First-principles data

6H-zinc selenide, starting from the P63mc structure by AM05 => calculated energy band gap 1.35 eV; vs experiment: ZnSe (F-43m): band gap 2.7 eV (p-type)